Calculated properties

Calculations on Ag5Pb2O6 (P-31m) with DFT-r2SCAN yield an electronic density of states near the Fermi level (within about 0.4 eV) of 0.097 states/eV per atom. Calculations on Sn4Te3Se (R3m, no. 160) (at the lattice parameters of Ge4Te3Se) with DFT-PBEsol yield an isotropic shear modulus μ (Hill approximation) of 30.56 GPa, a Hill-averaged Young's modulus of 82.75 GPa, a c11 of 139.1 GPa, a c12 of 47.77 GPa, a c13 of 93.80 GPa and a c33 of 110.2 GPa. Calculations on BaFe2TiO6 (R3) with DFT-PBE (remark: doubtful) yield a m_e* of 3.97 m0. Calculations on HfTaGa4 (Pmmm) with PET-OMat-S (machine-learned potential) yield an isotropic shear modulus μ (Hill approximation) of 53.91 GPa, a Hill-averaged Young's modulus of 138.2 GPa, a Poisson's ratio (Hill) of 0.281, a polycrystalline longitudinal sound velocity of 4.165 km s⁻¹, a shear sound speed (polycrystalline) of 2.297 km s⁻¹ and a θ_D from the mean sound velocity of 294.7 K. Calculations on tetragonal PbTiO3 (ε_biax = +1% in the (001) plane) with PBE0 yield a computed bandgap energy of 3.9 eV. Calculations on a two-dimensional (2D) nanosheet of CoPd5I2 with DFT-PBEsol yield a total magnetic moment per atom of 0.5 Bohr magnetons per atom. With DFT-PBEsol, we obtain for KBe2BO3F2 (R-3c, no. 167) (uniaxial strain ∥ [0001]: +2.4%) a mean ε_trans of -0.138 %. With DFT-r2SCAN, we obtain for Ag3Ni2In (P-6m2) (+1% biaxial strain in the (0001) plane) an out-of-plane strain ε_⊥ for the (0001) orientation of -0.857 %. In experiments on Ta2C (P-3m1), the formation enthalpy is -208.4 kJ/mol (298.15 K). With PET-OMAD-S (machine-learned potential), we obtain for Ta2C (Fd-3m) a formation energy per atom of -0.6 eV atom⁻¹. Calculations on SbAlNAs (P3m1, no. 156) with PET-OMat-S (machine-learned potential) yield a compression modulus of 65 GPa. With r²SCAN+rVV10, we obtain for WN (P63mc, no. 186) (remark: doubtful: it includes the strain energy of another functional's geometry) an energy relative to the NiAs-type phase of 129.9 meV per atom. With LDA (VWN), we obtain for NiPd (R-3m, no. 166) (at 3 gigapascals) an electronic density of states near the Fermi level (within about 0.2 eV) of 1.637 states/eV per atom, a ⟨v_F⟩ of 2.891 10⁵ m/s, a spin polarisation near the Fermi level of -73.08 % and a maximum site-projected spin moment of 0.790 μB. With DFT-HSE06, we obtain for In3GaTeSe3 (P3m1, no. 156) (ε_biax = +2.4% in the (0001) plane, all other strains zero) (remark: doubtful: the step to a band edge, which was taken from another method's bands, may not hold here) a computed bandgap energy of 0.3 eV. Calculations on SnWO5 (Pm) (-1.6% biaxial strain in the (001) plane) with DFT-r2SCAN (remark: doubtful) yield a m_e* of 0.77 m0. With DFT-PBE, we obtain for Ga2AlP2Sb (Imm2) (-2.25% biaxial strain in the (001) plane) an E(ε) − E(0) of 8.766 meV per atom and a direction-averaged in-plane stress σ_ip (positive for tension) of -2.652 GPa. With HSE06@PBE, we obtain for LiAlF4 (R-3m, no. 166) a computed bandgap energy of 8.6 eV.